compound & case & method & remark & result \\
\hline
non-crystalline Ga-Zn oxide of metal composition Ga:Zn = 1:1 & Zn atom (bonded to 5 O; 3.97 Å from the defect) at interstitial H (charge +1; as a hydroxyl; nearest metals Ga at 2.4 Å, Zn at 2.6 Å, Zn at 2.6 Å, Ga at 2.6 Å and Zn at 2.7 Å) & r²SCAN & such values missed their lab check; a learned potential made the glass & quadrupole coupling C_Q of ⁶⁷Zn 20.2 MHz; field-gradient asymmetry η 0.39 \\
In-Ga-Zn oxide (amorphous, 2:3:1 metal atomic ratio) & Zn atom (bonded to 4 O at 1.94 to 2.12 Å), quenched, defect-free, sample ID 3 & LAK on r2SCAN geometries & such values missed their lab check; a learned potential made the glass & quadrupole coupling C_Q of ⁶⁷Zn 22.2 MHz \\
non-crystalline Ga-Zn oxide of metal composition Ga:Zn = 1:5 & Zn atom (bonded to 3 O; to 4 O without the defect; 2.77 Å from the defect) at an O vacancy holding one H (charge +1; as H on metal; the missing O was bonded to 5 Zn; nearest metals Zn at 2.1 Å, Zn at 2.1 Å, Zn at 2.4 Å, Zn at 2.4 Å and Zn at 2.8 Å) & r²SCAN & such values missed their lab check; a learned potential made the glass & quadrupole coupling C_Q of ⁶⁷Zn 51.4 MHz; field-gradient asymmetry η 0.14 \\
non-crystalline In-Zn oxide of metal composition In:Zn = 1:5 & Zn atom (bonded to 6 O; to 5 O without the defect; 2.76 Å from the defect) at interstitial H (charge -1; as a hydroxyl; nearest metals Zn at 2.4 Å, Zn at 2.5 Å, Zn at 2.7 Å, Zn at 2.8 Å and Zn at 2.8 Å) & r²SCAN & such values missed their lab check; a learned potential made the glass; it may ionize in a larger cell; metals trap two of the electrons, and in HSE06 such forms are almost never as stable as charge +1 & quadrupole coupling C_Q of ⁶⁷Zn -6.8 MHz; field-gradient asymmetry η 0.53 \\
In-Ga-Zn oxide (amorphous, 5:1:3 metal atomic ratio) & Zn atom (bonded to 4 O at 1.95 to 2.10 Å), quenched, defect-free, sample ID 6 & r2SCAN with semicore states & such values missed their lab check; a learned potential made the glass & quadrupole coupling C_Q of ⁶⁷Zn 19.3 MHz \\
In-Ga-Zn oxide (amorphous, 1:1:4 metal atomic ratio) & Zn atom (bonded to 3 O; to 4 O without the defect; 1.80 Å from the defect) at an O vacancy (charge 0; the missing O was bonded to 4 Zn; nearest metals Zn at 1.6 Å, Zn at 1.7 Å, Zn at 1.8 Å, Zn at 1.8 Å and Ga at 3.5 Å) & LAK on r2SCAN geometries & such values missed their lab check; a learned potential made the glass & quadrupole coupling C_Q of ⁶⁷Zn 9.0 MHz \\
underdense amorphous InGaZnO$_{4}$ of density 5.53 g/cm³ & Zn atom (bonded to 4 O; 2.32 Å from the defect) at two interstitial H from a split H2 (charge 0; as one H on metal and a hydroxyl; the metals nearest to either H are Zn at 1.7 Å, Zn at 1.7 Å, Zn at 2.3 Å, Ga at 2.4 Å and Ga at 2.6 Å) & LAK on r2SCAN geometries & such values missed their lab check; a learned potential made the glass & quadrupole coupling C_Q of ⁶⁷Zn -29.1 MHz \\
amorphous Ga-Zn oxide (Ga:Zn = 2:1) & Zn atom (bonded to 4 O; 3.29 Å from the defect) at interstitial H (charge -1; as H on metal; nearest metals Ga at 1.5 Å, Ga at 2.6 Å, Ga at 2.8 Å, Ga at 3.1 Å and Zn at 3.1 Å) & HSE06 on r2SCAN geometries & such values missed their lab check; a learned potential made the glass; usually not the lowest form at this charge; includes a lasting rearrangement of the glass; the sign means little, as η is near 1 & quadrupole coupling C_Q of ⁶⁷Zn 21.8 MHz \\
In-Ga-Zn oxide (amorphous, 1:3:6 metal atomic ratio) & Zn atom (bonded to 4 O; to 5 O without the defect; 2.55 Å from the defect) at an O vacancy (charge +2; the missing O was bonded to 1 Ga and 3 Zn; nearest metals Zn at 2.3 Å, Zn at 2.5 Å, Zn at 2.6 Å, Ga at 2.8 Å and Zn at 3.2 Å) & HSE06 on r2SCAN geometries & such values missed their lab check; a learned potential made the glass; includes a lasting rearrangement of the glass & quadrupole coupling C_Q of ⁶⁷Zn 26.1 MHz \\
non-crystalline In-Zn oxide of metal composition In:Zn = 1:2 & Zn atom (bonded to 4 O at 1.93 to 2.10 Å), quenched, defect-free, sample ID 6 & LAK on r2SCAN geometries & such values missed their lab check; a learned potential made the glass; the sign means little, as η is near 1 & quadrupole coupling C_Q of ⁶⁷Zn 16.9 MHz \\
non-crystalline In-Zn oxide of metal composition In:Zn = 1:3 & Zn atom (bonded to 5 O at 1.96 to 2.13 Å), quenched, defect-free, sample ID 7 & LAK on r2SCAN geometries & such values missed their lab check; a learned potential made the glass; the sign means little, as η is near 1 & quadrupole coupling C_Q of ⁶⁷Zn 10.5 MHz \\
amorphous In-Ga-Zn oxide (In:Ga:Zn = 3:1:2) & Zn atom (neighbours O at 1.95, 2.02, 2.03 and 2.04 Å; nearest metal Zn at 3.08 Å; 2.2 Å from the defect) at an O vacancy (charge +2; the missing O was bonded to 2 In and 1 Zn; nearest metals Zn at 2.2 Å, In at 2.6 Å, In at 2.6 Å, Zn at 2.9 Å and In at 3.1 Å) & HSE06 on r2SCAN geometries & such values missed their lab check; a learned potential made the glass & quadrupole coupling C_Q of ⁶⁷Zn 14.3 MHz; field-gradient asymmetry η 0.26 \\
In-Ga-Zn oxide (amorphous, 1:1:2 metal atomic ratio) & Zn atom (bonded to 4 O; 3.56 Å from the defect) at an O vacancy holding two H (charge +2; as one H on metal and a hydroxyl; the missing O was bonded to 1 In, 1 Ga and 2 Zn; nearest metals Zn at 2.0 Å, Zn at 2.0 Å, In at 2.2 Å, Ga at 2.4 Å and Zn at 3.4 Å) & HSE06 on r2SCAN geometries & such values missed their lab check; a learned potential made the glass & quadrupole coupling C_Q of ⁶⁷Zn 15.0 MHz \\
In-Ga-Zn oxide (amorphous, 2:1:3 metal atomic ratio) & Zn atom (bonded to 4 O; 3.84 Å from the defect) at an O vacancy holding one H (charge -1; as H on metal; the missing O was bonded to 3 In and 1 Zn; nearest metals In at 2.0 Å, In at 2.1 Å, Zn at 2.4 Å, Zn at 3.2 Å and Zn at 3.2 Å) & LAK on r2SCAN geometries & such values missed their lab check; a learned potential made the glass; it may ionize in a larger cell; metals trap two of the electrons, and in HSE06 such forms are almost never as stable as charge +1; includes a lasting rearrangement of the glass & quadrupole coupling C_Q of ⁶⁷Zn 22.2 MHz \\
In-Ga-Zn oxide (amorphous, 3:2:1 metal atomic ratio) & Zn atom (with a share of the trapped electrons; neighbours O at 1.94, 2.04 and 2.21 Å; nearest metal Ga at 2.51 Å; 1.56 Å from the defect) at an O vacancy (charge 0; the missing O was bonded to 1 Ga and 3 Zn; nearest metals Zn at 1.6 Å, Ga at 1.7 Å, Zn at 2.3 Å, Zn at 2.5 Å and In at 3.2 Å) & HSE06 on r2SCAN geometries & such values missed their lab check; a learned potential made the glass; the sign means little, as η is near 1 & quadrupole coupling C_Q of ⁶⁷Zn 21.6 MHz; field-gradient asymmetry η 0.94 \\
non-crystalline In-Zn oxide of metal composition In:Zn = 2:1 & Zn atom (bonded to 4 O at 1.94 to 2.07 Å), quenched, defect-free, sample ID 3 & r2SCAN with semicore states & such values missed their lab check; a learned potential made the glass & quadrupole coupling C_Q of ⁶⁷Zn 9.5 MHz \\
non-crystalline Ga-Zn oxide of metal composition Ga:Zn = 1:2 & Zn atom (bonded to 4 O at 1.91 to 2.03 Å), quenched, defect-free, sample ID 4 & r2SCAN with semicore states & such values missed their lab check; a learned potential made the glass & quadrupole coupling C_Q of ⁶⁷Zn -22.2 MHz \\
non-crystalline In-Zn oxide of metal composition In:Zn = 1:1 & Zn atom (bonded to 4 O; 3.11 Å from the defect) at an O vacancy holding one H (charge -1; as H on metal; the missing O was bonded to 1 In and 2 Zn; nearest metals Zn at 1.7 Å, In at 1.9 Å, Zn at 2.0 Å, Zn at 3.1 Å and Zn at 3.4 Å) & r²SCAN & such values missed their lab check; a learned potential made the glass; it may ionize in a larger cell; metals trap two of the electrons, and in HSE06 such forms are almost never as stable as charge +1 & quadrupole coupling C_Q of ⁶⁷Zn 19.9 MHz; field-gradient asymmetry η 0.78 \\
In-Ga-Zn oxide (amorphous, 10:1:1 metal atomic ratio) & Zn atom (bonded to 5 O; 3.36 Å from the defect) at interstitial H (charge +1; as a hydroxyl; nearest metals In at 2.5 Å, In at 2.6 Å, In at 2.6 Å, In at 2.7 Å and In at 3.2 Å) & HSE06 on r2SCAN geometries & such values missed their lab check; a learned potential made the glass & quadrupole coupling C_Q of ⁶⁷Zn -17.0 MHz \\
In-Ga-Zn oxide (amorphous, 1:3:2 metal atomic ratio) & Zn atom (bonded to 3 O and 1 H; to 4 O without the defect; 1.82 Å from the defect) at an O vacancy with one H 2.2 Å away (charge -1; as H on metal; the missing O was bonded to 3 Ga; the metals nearest to the vacant site are Ga at 1.6 Å, Ga at 1.6 Å, Ga at 2.5 Å, Ga at 3.2 Å and Ga at 3.3 Å) & HSE06 on r2SCAN geometries & such values missed their lab check; a learned potential made the glass; metals trap two of the electrons, and in HSE06 such forms are almost never as stable as charge +1 & quadrupole coupling C_Q of ⁶⁷Zn 28.4 MHz \\
In-Ga-Zn oxide (amorphous, 5:1:6 metal atomic ratio) & Zn atom (bonded to 4 O; 3.75 Å from the defect) at an O vacancy with one H 2.7 Å away (charge -1; as H on metal; the missing O was bonded to 2 In and 2 Zn; the metals nearest to the vacant site are In at 1.7 Å, Zn at 1.9 Å, In at 2.0 Å, Zn at 2.7 Å and Ga at 3.6 Å) & HSE06 on r2SCAN geometries & such values missed their lab check; a learned potential made the glass; it may ionize in a larger cell; metals trap two of the electrons, and in HSE06 such forms are almost never as stable as charge +1 & quadrupole coupling C_Q of ⁶⁷Zn 17.3 MHz \\
In-Ga-Zn oxide (amorphous, 2:1:1 metal atomic ratio) & Zn atom (bonded to 5 O; 2.67 Å from the defect) at an O vacancy holding one H (charge -1; as H on metal; the missing O was bonded to 2 In and 1 Ga; nearest metals In at 2.0 Å, In at 2.1 Å, Ga at 2.1 Å, Zn at 2.7 Å and Zn at 3.2 Å) & LAK on r2SCAN geometries & such values missed their lab check; a learned potential made the glass; it may ionize in a larger cell; metals trap two of the electrons, and in HSE06 such forms are almost never as stable as charge +1 & quadrupole coupling C_Q of ⁶⁷Zn -3.5 MHz \\
In-Ga-Zn oxide (amorphous, 1:2:1 metal atomic ratio) & Zn atom (with a share of the trapped electrons; neighbours O at 1.97, 2.03 and 2.28 Å; nearest metal Ga at 2.36 Å; 2.78 Å from the defect) at interstitial H (charge -1; as a hydroxyl; nearest metals Zn at 2.2 Å, Ga at 2.2 Å, In at 2.7 Å, Zn at 2.8 Å and Ga at 3.1 Å) & r²SCAN & such values missed their lab check; a learned potential made the glass; metals trap two of the electrons, and in HSE06 such forms are almost never as stable as charge +1 & quadrupole coupling C_Q of ⁶⁷Zn 28.4 MHz; field-gradient asymmetry η 0.23 \\
In-Ga-Zn oxide (amorphous, 1:4:1 metal atomic ratio) & Zn atom (bonded to 4 O; to 5 O without the defect; 2.42 Å from the defect) at an O vacancy (charge +2; the missing O was bonded to 2 Ga and 2 Zn; nearest metals Ga at 2.0 Å, Zn at 2.4 Å, Ga at 2.8 Å, Zn at 2.9 Å and Zn at 3.3 Å) & r²SCAN & such values missed their lab check; a learned potential made the glass & quadrupole coupling C_Q of ⁶⁷Zn -17.4 MHz; field-gradient asymmetry η 0.10 \\
amorphous In-Ga-Zn oxide (In:Ga:Zn = 2:1:2) & Zn atom (bonded to 4 O; 3.11 Å from the defect) at an O vacancy holding two H (charge +2; as one H on metal and a hydroxyl; the missing O was bonded to 1 In, 1 Ga and 1 Zn; nearest metals Ga at 1.7 Å, In at 2.3 Å, Zn at 2.4 Å, In at 3.3 Å and Zn at 3.4 Å) & LAK on r2SCAN geometries & such values missed their lab check; a learned potential made the glass & quadrupole coupling C_Q of ⁶⁷Zn 21.5 MHz \\